a free-standing (-111) film of 6 cation layers cut from monoclinic (P21/c) HfO2, with 2 H2O taken up on each face, doped with 1 La for Hf and 1 interstitial H per 44 Å² cell, dopants in the second cation layer; r²SCAN on r²SCAN+rVV10 geometries (remark: not checked against measurements); solution energy with chemical potentials set by H$_{2}$O, hexagonal La$_{2}$O$_{3}$ and monoclinic HfO$_{2}$ 1.042 eV per La
free-standing (111) slab of monoclinic (P21/c) Hf$_{0.5}$Zr$_{0.5}$O$_{2}$ with 6 cation layers, Hf and Zr in alternate planes, bare, doped with 1 La for Hf and 1 interstitial H per 49 Å² cell, dopants in the second cation layer; PBEsol on r²SCAN+rVV10 geometries (remark: not checked against measurements); solution energy with chemical potentials set by H$_{2}$O, hexagonal La$_{2}$O$_{3}$ and monoclinic HfO$_{2}$ -0.150 eV per La; change in the vacuum level difference across the slab relative to the undoped slab (surface closer to the dopants minus surface farther away) -0.02 eV